First-principles data

fivefold-coordinated site on the α-AlF₃ (01-12) surface, reaction Al(NH3)* + 3 F* → Al vacancy + AlF3(NH3)(g) at a top Al atom (originally bonded to 5 F), in-plane supercell area: 1.92 nm2 by RPBE//r2SCAN+rVV10 (remark: not checked against measurements) => ΔE_des of the etch product 3.44 eV